The F-S pair, with F off-centre on a vacant Ru site and S on the Ru site, in ruthenium metal (P6_3/mmc) (supercell with 96 lattice sites) was studied in DFT-r2SCAN (remark: the two sharing one site, which wasn't tried, may be lower), where its F–S distance in the lowest-energy configuration found equals 2.58 Å.